La4H9 [P4/mmm]; r²SCAN+rVV10; net magnetization: 0.00 Bohr magnetons per atom
TiBaLi2Se4 [I-42m]; r2SCAN; net magnetization: 0.00 Bohr magnetons per atom